[DD-PBE0 on HSE06 geometries] hexagonal gallium(III) nitride, N–Fe defect pair (N_i–Fe_Ga), charge -1, spin 3/2, about Cs symmetry, nucleus: Fe with 5 N at 1.91 to 2.10 Å, part of the defect and with the most spin (remark: transition-metal guests' couplings missed their lab check; the orbital term is left out, and may be large): isotropic ⁵⁷Fe hyperfine coupling a = -13.9 MHz, axial ⁵⁷Fe hyperfine coupling b (A∥ = a + 2b) = -7.36 MHz